First-principles data

Formula, Symmetry, System, Functional, Remark, Highest zone-center phonon [cm⁻¹]
calcium cadmium copper oxide (CaCdCu4O6), "Pmm2, #25", "biaxial ε_∥ = +1.5%, (100) plane", DFT (PBEsol), without LO-TO splitting, 601